rev-vdW-DF2 predicts that AlH3(N(CH3)3) adsorbed on Ir(111) precovered with 2.5 Me-amd per nm² (1.61 nm² cell, Me-amd: N,N'-dimethylacetamidinate) (remark: it may split as it lands) has a shortest Al–Ir bond length between adsorbate and surface of 2.39 angstrom, a shortest H–Ir bond length between adsorbate and surface of 1.65 angstrom, an adsorbate Al–N bond length of 2.01 angstrom, a longest C–N bond in the adsorbed species of 1.49 angstrom and a longest Al–H bond in the adsorbed species of 1.94 angstrom.
rev-vdW-DF2 predicts that AlH(CH3) adsorbed on the Al/Ir-terminated (110) surface of IrAl precovered with Al at 3.9 nm⁻² (A = 1.02 nm²) (remark: an adsorbed state may be short-lived) has a shortest Al–Ir bond length between adsorbate and surface of 2.58 angstrom, a shortest Al(adsorbate)–Al(surface) bond length of 2.62 angstrom, a shortest H–Al bond length between adsorbate and surface of 1.83 angstrom, an adsorbate Al–C bond length of 1.98 angstrom, an adsorbate C–H bond length of 1.10 angstrom and an adsorbate Al–H bond length of 1.73 angstrom.